Q: What does r2SCAN give for yttrium niobium nitride (Y4NbN5) (#12)?
A: The crystallographic density Dx is 6.35 g cm⁻³, the energy above the convex hull of competing phases is 54 meV atom⁻¹, the atomization energy per atom is 6.47 eV/atom and the total DOS at the Fermi energy is 0.22 per eV per atom.